- ScPtZn (Cmcm), (001) surface, ending in half a plane of Zn over ScPt: r²SCAN workfunction 4.0 eV